Compound  Space group  Case  Theory  Remark  Result  expt.
Al₄As₃Sb  Cm  -  DFT (r2SCAN)  -  mean atomic volume 24.4 Å^3/atom  -
Hf4ZrSe10  C2/m  sheet, 1 layer  PBE+D3(BJ)  -  formation energy per atom -1.23 eV/atom  -
NbSn2  Fddd  (010) surface, 7.4 Å film  DFT (PBE)  -  surface formation energy 1.14 J/m^2  -
In2Ga6P6SbAs  P1  -  PBEsol+D3(BJ)  -  CBM effective mass 0.07 m_e  -
Rb₂SbCl₆(111) surface  Fm3̄m  slab thickness = 5.8 Å  optB88-vdW  doubtful: it includes the strain energy of another functional's geometry  surface formation energy 0.18 J/m^2  -
AgCu4Al5  Cm  -  DFT (PBEsol)  -  mean atomic volume 14.3 Å^3/atom  -
Zr3TiN4  Pm-3m  neutral Zr vacancy, 32-atom cell  DFT (PBE)  -  average outward displacement of the defect's nearest neighbors 0.038 angstrom; largest host-atom relaxation distance 0.120 angstrom  -
zinc-blende AlAs  F-43m  (110) surface, 6.0 Å film  DFT (r2SCAN)  -  calculated energy gap 0.62 eV  bulk AlAs (zinc blende, F-43m): band gap 2.2 eV (300 K)
ScGe₂SbTe₅  P3m1  Bi_Te (next to 3 Sc), 1/20 substitution  DFT (LDA)  -  calculated largest eigenvalue gap in the neighborhood of the Fermi level 0.230 eV; calculated E_LUMO − E_HOMO 0.000 eV  -
B2TaNbO8  I-4m2  neutral Ta-on-B antisite (site 2 of 2), 48-atom cell, from the pure elements  DFT (PBE)  -  formation enthalpy 6.10 eV  -
MnCoPd₂(110) surface  Pmmm  slab thickness = 8.9 Å  DFT (PBE)  -  surface formation energy 1.44 J/m^2  -
Ta₂NbGe₆  C222  -  SevenNet-0 (machine-learned potential)  -  minimum optical phonon frequency ω_min at the Γ point (imaginary modes negative) 72.03 1/cm  -